First-principles data

1. rhombohedral VMg3Cl8 (R-3m, rhombohedral): r²SCAN+U+rVV10 mean Bader charge (Mg) 1.74 e, mean Bader charge (V) 1.44 e, mean Bader charge (Cl) -0.83 e
2. cubic Ni6MgLa12 (Im-3, cubic): r2SCAN mean Bader charge (La) 0.81 e, mean Bader charge (Mg) -0.99 e, mean Bader charge (Ni) -1.36 e
3. Rb4SnO3 (Cc): r²SCAN+rVV10 mean Bader charge (Rb) 0.79 e, mean Bader charge (Sn) 1.06 e, mean Bader charge (O) -1.40 e
4. C6H5Cl3KNO5Ru (P-1): r²SCAN+rVV10 mean Bader charge (Cl) -0.58 e